First-principles data

crystal  space group  system  functional  remark  result
lanthanum dibromide  P-3m1, no. 164  -  r²SCAN+rVV10  -  barrier to sliding 1.21 meV/Å²; barrier to sliding, at the harder gap if there are two 1.23 meV/Å²
Ga4Al2SbAs5  P3m1, no. 156  -  HSE06  -  calculated least direct gap 0.53 eV; calculated band gap with spin-orbit coupling 0.29 eV
Ag7InP8N16  P-4, no. 81  -  r²SCANh  -  calculated band gap with spin-orbit coupling 1.75 eV; density 6.21 g/cm³; energy above competing phases 183 meV/atom
Pd5AgAu3In  P4/nmm  (100) surface  r2SCAN  -  surface energy 1.36 J/m²
Mn(TeO4)(TeO3)  P-3  -  r²SCAN+U+rVV10  -  bulk modulus 37 GPa
Y4Th3OsGe2Si10  Pm  -  r2SCAN  -  energy of formation -0.70 eV per atom
Hf7Zr8WO32  I-42m, no. 121  -  r2SCAN  -  shear modulus 67 GPa; Young's modulus 180 GPa
Sr3MgHfN4  Pnna, no. 52  (001) surface  r²SCAN+rVV10  -  surface energy 1.01 J/m²
Cs2AuI5  I4mm, no. 107  (100) surface  r²SCAN+rVV10  about 1.2 eV less on a face of like energy  semilocal electron affinity 4.90 eV; semilocal ionisation energy 5.73 eV
BeV2O6  C2, no. 5  -  r2SCAN  -  energy of formation -2.59 eV per atom
Na2Pd3Pt3GeSi3  Cmmm, no. 65  -  r2SCAN  -  volume 16.8 Å³ per atom
HgAl2SnS6  P-4  -  r²SCAN+rVV10  -  energy of formation -0.78 eV per atom